Computed values

- LaYSc2O6 (P4/mmm, No. 123): RPBE energy of formation -3.02 eV/atom
- W3MoS2Te6 (Pm, No. 6): DFT (PBEsol) (remark: doubtful: it includes the strain energy of another functional's geometry) energy of formation -0.27 eV/atom
- ScInN2 (P3m1, No. 156): PET-OMat-S+D3(BJ) (machine-learned potential) energy of formation -0.98 eV/atom
- InGaO3 (R-3c): r2SCAN meta-GGA energy of formation -1.85 eV/atom
- Ga3NPAs (P3m1): DFT (PBEsol) (remark: doubtful: it includes the strain energy of another functional's geometry) energy of formation -0.15 eV/atom
- In8Se5S3 (P3m1): PBE+D3 (remark: doubtful: it includes the strain energy of another functional's geometry) energy of formation -0.58 eV/atom
- SrPbTiSnO6 (P4/nmm): DFT (PBE) energy of formation -2.24 eV/atom
- TiYTa2O8 (C2, No. 5): r2SCAN meta-GGA energy of formation -3.28 eV/atom